First-principles data

- SrZrO3 with the perovskite structure, (001) layer biaxially strained by -2%, P21/m space group, pseudocubic a axis no longer than b: PBEsol on r²SCAN+rVV10 geometries (remark: not checked against measurements) mean Born effective charge of O along a -2.82 e, mean Born effective charge of O along b -2.81 e, mean Born effective charge of O along c -2.79 e
- diamond cubic Si (Fd-3m, #227), substitutional boron complexed with substitutional nitrogen, charge -1, spin 1/2, about C3v symmetry, nucleus: Si with 4 Si at 2.35 to 2.36 Å, 8.13 Å from the atom with the most spin, mean of 3 alike: HSE06 (remark: sensitive to the k-mesh; rough, as it's sensitive to the k-mesh; the isotropic part lacks core polarization) principal ²⁹Si hyperfine value (smallest in size) -4.44 MHz, principal ²⁹Si hyperfine value (middle in size) -4.60 MHz, principal ²⁹Si hyperfine value (largest in size) -5.20 MHz
- the sublimation W2Cl10(s) → W2Cl10(g), molecular crystal, space group P-1, 1 formula unit per primitive cell, hypothetical packing copied from the Mo analogue: rev-vdW-DF2 (remark: this method missed its lab check on differences between like compounds; the crystal's electronic state is unsure; this functional's sublimation energies depend on the pseudopotentials) static sublimation energy (no vibrations) 135.6 kJ/mol, sublimation enthalpy at 298 K 130.7 kJ/mol, energy to separate the crystal into unrelaxed molecules 136.9 kJ/mol, energy change of a free molecule on relaxing from its shape in the crystal -1.3 kJ/mol
- amorphous InGaZnO4 generated with a cooling rate of 3 K/ps, O atom (bonded to 1 In, 1 Ga and 1 Zn; 2.76 Å from the defect) at an O vacancy holding two H (charge 0; as two H on metals; the missing O was bonded to 1 In, 1 Ga and 2 Zn; nearest metals Ga at 1.9 Å, Zn at 2.2 Å, In at 2.4 Å, Zn at 2.5 Å and Ga at 3.5 Å): r²SCAN (remark: not checked against measurements; a learned potential made the glass; with the core hole its sign may differ) initial-state O 1s binding-energy shift (relative to its element's mean in the defect-free film) -0.41 eV, initial-state O 1s binding-energy shift (relative to the same atom without the defect) -0.12 eV
- monoclinic HfO2, vacancy on the oxygen sublattice, O site with 4 Hf ligands, mean bond length 2.20 Å, net spin moment 0 μB when the charge is 0 and 1 μB when it is -1: r²SCAN (remark: from an extrapolated curve; such barriers missed their lab check, and real ones can be far lower) classical capture barrier from the configuration-coordinate curves (electron capture at charge 0) 0.11 eV, Marcus capture barrier (electron capture at charge 0) 0.12 eV
- water attack on cluster-modeled SiGe (Ge(SiH3)F2-SiH3) with Ge-Si bond rupture in aqueous solution, model with 3 extra explicit waters, reacting directly in pure water without forming an adduct: ωB97M-V/SMD//B3LYP-D4 (remark: this method missed its lab check; ωB97M-V's barriers for Ge and SiGe are far above those from measured etch rates) gas-phase electronic part of the Gibbs energy barrier at 25 °C 137.8 kJ/mol, continuum solvation part of the Gibbs energy barrier at 25 °C -12.3 kJ/mol, zero-point part of the Gibbs energy barrier at 25 °C -8.3 kJ/mol, thermal enthalpy part of the Gibbs energy barrier at 25 °C -1.7 kJ/mol, entropic (-TΔS) part of the Gibbs energy barrier at 25 °C 45.4 kJ/mol
- α-quartz SiO2, tin replacing silicon complexed with a vacancy on the oxygen sublattice, total magnetic moment 1 μB for q = +1 and 0 μB for q = 0: HISS (remark: one charge is never the lowest (negative U)) mass-weighted displacement ΔQ between the charge states (+1/0) 10.40 amu^½ Å, largest displacement of an atom between the charge states (+1/0) 1.44 Å
- Ta(CH3O)2/Al3Ta(110) (Al-terminated): rev-vdW-DF2 net Bader charge on the adsorbate -0.51 e, work function change on adsorption (one adsorbate per 1.4 nm²) -0.40 eV, highest harmonic wavenumber of the adsorbate 3011 cm-1